First-principles data

## gas-phase dissociative ionization e⁻ + HfCpBr3 → HfCpBr2⁺ + Br + 2 e⁻
PBE0-D3(BJ)//ωB97X-D3(BJ) results
remark: not checked against measurements
0 K thermochemical limit for the reaction: 11.00 eV

## gas-phase ion-pair formation e⁻ + GeHMe3 → GeHMe2⁺ + CH3⁻ + e⁻
r2SCAN-D4//ωB97X-D3(BJ) results
remark: not checked against measurements
0 K thermochemical limit for the reaction: 10.11 eV